{"compound": "Ni2Al3", "space_group": "P-3m1, #164", "system": "D5_13, tensile loading in the [2-1-10] direction under uniaxial stress", "method": "DFT (r2SCAN)", "remark": "past the first instability in r2SCAN", "effective elastic modulus of the slowest sound wave at tensile strain ε = 17.5% [GPa]": 19.1, "effective elastic modulus of the slowest sound wave at tensile strain ε = 20% [GPa]": 5.7}
{"compound": "PtAl2", "space_group": "Fm-3m", "system": "fluorite-type structure, under a constant hydrostatic pressure of 4 GPa, in tension along [100], other stresses relaxed, stress and strain counted from the hydrostatic state", "method": "DFT (r2SCAN)", "remark": "past the first instability in r2SCAN", "effective elastic modulus of the slowest sound wave at tensile strain ε = 10% [GPa]": -15.1, "effective elastic modulus of the slowest sound wave at tensile strain ε = 12.5% [GPa]": -26.9, "effective elastic modulus of the slowest sound wave at tensile strain ε = 20% [GPa]": -48.8, "effective elastic modulus of the slowest sound wave at tensile strain ε = 32.5% [GPa]": -108.9, "effective elastic modulus of the slowest sound wave at tensile strain ε = 50% [GPa]": -30.8}
{"compound": "RhSi (rhodium monosilicide)", "space_group": "P2_13, #198", "system": "B20 structure, tensile strain along [110] with all other stress components zero", "method": "DFT (r2SCAN)", "effective elastic modulus of the slowest sound wave at tensile strain ε = 10% [GPa]": 24.2}
{"compound": "MoP (molybdenum monophosphide)", "space_group": "P-6m2, #187", "system": "WC-type, uniaxial tension along [0001], other stress components relaxed", "method": "DFT (r2SCAN)", "remark": "past the first instability in r2SCAN", "effective elastic modulus of the slowest sound wave at tensile strain ε = 17.5% [GPa]": 50.7, "effective elastic modulus of the slowest sound wave at tensile strain ε = 20% [GPa]": 40.6, "effective elastic modulus of the slowest sound wave at tensile strain ε = 32.5% [GPa]": -9.8}
{"compound": "AlN (aluminium nitride)", "space_group": "F-43m, #216", "system": "pure shear stress on the (111) plane in the [1-10] direction", "method": "DFT (r2SCAN)", "effective elastic constant of the slowest sound wave at shear strain γ = 28% [GPa]": 10.0}
{"compound": "Sb2Te3 (diantimony tritelluride)", "space_group": "R-3m, #166", "system": "tetradymite structure, shear on the (0001) plane in the [2-1-10] direction, all other stress components relaxed", "method": "r²SCAN+rVV10", "effective elastic constant of the slowest sound wave at shear strain γ = 4.4% [GPa]": 2.8}